formula & symmetry & method & remark & alloy formation enthalpy from the Cm parent compounds AlGaAs$_2$ and AlGaP$_2$ [meV/atom] \\
\hline
monoclinic Al$_3$Ga$_3$As$_4$P$_2$ & No. 8 & r²SCAN+D3(BJ) & doubtful: it includes the strain energy of another functional's geometry & 12.54 \\